DFT results

## Si-terminated fluorite NiSi2(111) with one adsorbed Al atom per cell, cut with its top layer 0.78 Å above the next (Ni) layer, 151 Å² surface cell
r2SCAN results
mean Ni-Al bond length at the interface with the substrate, added-atom bonds only: 2.56 Å
mean Si-Al bond length at the interface with the substrate, added-atom bonds only: 2.57 Å